Task: estimate the DFT-PBEsol result for ruthenium diselenide (Pnnm, #58).
Answer: reciprocal of the direction-averaged inverse hole effective mass 0.653 mₑ

Task: estimate the DFT-PBEsol result for Na3Ag3O2I2 (P-4m2, #115) (-1% biaxial strain in the (001) plane).
Answer: me* 0.23 mₑ

Task: estimate the PBE+D3 result for MgZnO2 (Cmmm, #65).
Answer: lowest zone-centre optic mode frequency (negative when imaginary) 23.50 cm⁻¹

Task: estimate the PBE0@PBE result for hexagonal Ge2Sb2Te5 (P-3m1) (+1.8% shear strain between [11-20] and [0001]) (remark: doubtful: the k-points may have missed a band edge, or a crossing of bands).
Answer: calculated smallest valence-to-conduction band gap at the same k-point 1.033 eV
Measurements on unstrained Ge2Sb2Te5 (hexagonal, P-3m1) find an optical gap of 0.5 eV.